Simulation summary

compound; space group; theory; result
BiScSnO5; P21/m; r²SCAN+rVV10; volume 12.8 Å³/atom
BaGa2GeTe5; #4; r2SCAN; E_form -0.69 eV/atom
Rh(NO2)3; #173; r2SCAN; net magnetization 0.00 μB per atom
SnSb2Se3S; #62; r²SCAN+rVV10; "mass per unit volume 5.57 g/cm3; energy relative to competing phases 26 meV atom⁻¹; cohesive energy Ec 3.22 eV/atom"
Hf2Ta5W6; R-3m; r2SCAN; E_form -0.06 eV/atom
Fe3InO6; Pc; HSE06; average altermagnetic spin splitting (HSE06) 0.040 eV
Ba6Ni5O15; R32; r²SCAN+U; calculated band gap Eg 1.43 eV
Ba5Sb2Te4; R-3m; optB86b-vdW; net magnetization 0.00 μB per atom